Computed values

rhombohedral FeMn₂SbO₆ [#146]
functional: r²SCAN+U
volume: 11.4 Å³ per atom

hexagonal CrScCAs [#186], (0001)-oriented surface
functional: r2SCAN meta-GGA
surface energy: 1.91 J/m²